Computed values

Compound & Space group & Theory & Fermi-level density of states [per eV per atom] \\
\hline
BiMg₅La₆ & Cmmm & DFT (r2SCAN) & 0.77 \\
AlTaB₄ & P6/mmm & DFT (r2SCAN) & 0.12 \\